crystal & symmetry & theory & remark & mixing enthalpy with respect to C2 Cu$_{2}$ZnSiS$_{2}$Se$_{2}$ and C2 Cu$_{2}$CdSiS$_{2}$Se$_{2}$ [meV atom⁻¹] \\
\hline
Cu$_{4}$ZnCdSi$_{2}$S$_{4}$Se$_{4}$ & P1 & SCAN+rVV10 & doubtful: it includes the strain energy of another functional's geometry & 5.406 \\